DFT results

crystal  space group  system  method  remark  result
ordered HfS1.25Te0.75  Pm  Se_Te center (site 3 of 3), substitution level 1/6  rVV10  doubtful  DOS within ~0.4 eV of E_F 0.155 states/eV per atom
tetragonal GeP  -  -  r2SCAN meta-GGA  -  DOS within ~0.4 eV of E_F 0.235 states/eV per atom
YWN3  Cmcm  (001) surface, 12.0 Å film  WC  doubtful: it includes the strain energy of another functional's geometry  surface energy γ 1.3 J/m^2
GaSF  -  Sn_Ga center in a sheet, substitution level 1/12  DFT (PBEsol)  doubtful  conduction band minimum below the vacuum level 5.9 eV